DFT results

PBE predicts that a (001)-oriented film of Co1 Pt1 (t_film ≈ 9 Å, surface ∥ parent {10-10}_hex, Rh replacing the outermost Pt) has a DOS near E_F (about ±0.2 eV) of 1.179 states/eV per atom, a spin polarization ratio near the Fermi energy of -48.45 % and a highest spin moment of any atom of 1.930 μB. PBEsol predicts that the orthorhombic Al5 Cu1(100) surface (Cmmm, no. 65) (thickness t = 5.9 Å) has a DOS near E_F (about ±0.2 eV) of 0.432 states/eV per atom. r2SCAN gives monoclinic Ag2 Pt3 (C2/m, no. 12) a DOS near E_F (about ±0.2 eV) of 0.742 states/eV per atom. rev-vdW-DF2 predicts that the rhombohedral Ag(0001) surface (R3̄m, no. 166) (thickness t = 21.8 Å) has a DOS near E_F (about ±0.2 eV) of 0.299 states/eV per atom. LDA gives the (001) surface of FeB (Pnma) (3.9 Å film) (remark: doubtful) a DOS near E_F (about ±0.2 eV) of 0.557 states/eV per atom. PBEsol gives a two-dimensional crystal of monoclinic S2 Se2 Ta1 W1 (Pm, no. 6) (1-layer) a DOS near E_F (about ±0.2 eV) of 0.494 states/eV per atom. r2SCAN gives the orthorhombic N2 V1 W1(100) surface (Imm2, no. 44) (thickness t = 9.8 Å) a DOS near E_F (about ±0.2 eV) of 0.417 states/eV per atom. PBE predicts that the hexagonal Mo1 N3 W2(112̄0) surface (P6̄m2, no. 187) (thickness t = 8.5 Å) has a DOS near E_F (about ±0.2 eV) of 0.512 states/eV per atom. PBEsol gives the rhombohedral N1 O1 Sc1 V1(112̄0) surface (R3m, no. 160) (thickness t = 7.5 Å) (remark: doubtful) a DOS near E_F (about ±0.2 eV) of 0.688 states/eV per atom. PBEsol gives NbMn (R-3m) a DOS near E_F (about ±0.2 eV) of 1.000 states/eV per atom and a mean Fermi velocity ⟨v_F⟩ of 4.448 10⁵ m/s. r2SCAN gives the (111) surface of NaTl-type LiZn (Fd-3m) (7.0 Å film) (remark: doubtful) a DOS near E_F (about ±0.2 eV) of 0.318 states/eV per atom. rev-vdW-DF2 predicts that the orthorhombic ordered W₀.₅Mo₀.₅N(100) surface (Imm2, no. 44) (thickness t = 4.3 Å) has a DOS near E_F (about ±0.2 eV) of 0.680 states/eV per atom. LDA gives ZrTi3N4 (C2/m) a DOS near E_F (about ±0.2 eV) of 0.415 states/eV per atom. PBEsol predicts that the trigonal Y₂CH₂(112̄0) surface (P3̄m1, no. 164) (thickness t = 5.4 Å) has a DOS near E_F (about ±0.2 eV) of 0.285 states/eV per atom. PBE predicts that the monoclinic C3 Hf2 Ta1(100) surface (C2/m, no. 12) (thickness t = 20.4 Å) (remark: doubtful: the k-mesh, or the interpolation on it, may be too coarse) has a DOS near E_F (about ±0.2 eV) of 0.209 states/eV per atom. r2SCAN predicts that the γ-MoNi₃(100) surface (thickness t = 8.5 Å) has a DOS near E_F (about ±0.2 eV) of 0.877 states/eV per atom. PBEsol gives a (111)-oriented film of Ag3 Mg1 (~7 Å thick, outermost Mg replaced by Cd) (remark: doubtful) a DOS near E_F (about ±0.2 eV) of 0.359 states/eV per atom. PBE gives the (101) surface of L10 NiFe (P4/mmm) (10.1 Å film) a DOS near E_F (about ±0.2 eV) of 0.869 states/eV per atom, a spin polarization ratio near the Fermi energy of -57.90 % and a highest spin moment of any atom of 2.749 μB. vdW-DF-cx gives the (111) face of awaruite (Ni₃Fe) (thickness t = 8.2 Å) a DOS near E_F (about ±0.2 eV) of 0.866 states/eV per atom, a spin polarization ratio near the Fermi energy of -67.76 % and a highest spin moment of any atom of 2.996 μB. PBEsol gives orthorhombic Hf1 N3 Zr2 (Immm, no. 71) a DOS near E_F (about ±0.2 eV) of 0.318 states/eV per atom. PBE gives a (100) film of Hf4PtCd (about 12 Å thick ({001} on the underlying tetragonal axes), with Zr for the outermost Hf) a DOS near E_F (about ±0.2 eV) of 1.251 states/eV per atom. PBE predicts that Pd4S (P-421c) has a DOS near E_F (about ±0.2 eV) of 0.551 states/eV per atom. r2SCAN predicts that the monoclinic Co1 Mo2 S4(100) surface (C2/m, no. 12) (thickness t = 11.3 Å) has a DOS near E_F (about ±0.2 eV) of 0.518 states/eV per atom. LDA+U predicts that a sheet of SnCuO2 (P4mm) (2 layers) (remark: doubtful) has a DOS near E_F (about ±0.2 eV) of 0.376 states/eV per atom.